Computed values

Q: What does harmonic transition-state theory on RPBE//rev-vdW-DF2 give for the reaction CCHCHCC* → CCHCHC* + C* on Ir(211) (remark: the barrier may be too low, as DFT didn't follow the whole path)?
A: The base-10 logarithm of the forward reaction rate constant in s⁻¹ at 200 °C is 2.1, the base-10 logarithm of the forward reaction rate constant in s⁻¹ at 300 °C is 4.1, the base-10 logarithm of the forward reaction rate constant in s⁻¹ at 400 °C is 5.5 and the 300 °C reverse rate constant per site at unit coverages, log10(k/s⁻¹) is 3.3.